{"compound": "Cr2ZrS4", "system": "(001) film, about 11 Å thick (on the ordered crystal's own axes), with Te for the outermost S", "method": "DFT (PBEsol)", "total magnetic moment per atom [μ_B/atom]": 0.43}
{"compound": "tetragonal CoPd2Al3", "space_group": "P4/mmm", "method": "PET-OMat-S (machine-learned potential)", "formation energy [eV/atom]": -0.76}
{"compound": "RbAgH2Br4", "space_group": "I222", "system": "(010) surface, 12.1 Å film", "method": "HSE06 hybrid DFT", "ionization energy [eV]": 6.81}
{"compound": "tetragonal SrBiSe2F", "space_group": "P4/nmm", "system": "2D sheet, thickness of 2 layers", "method": "HISS", "ionization energy [eV]": 5.61}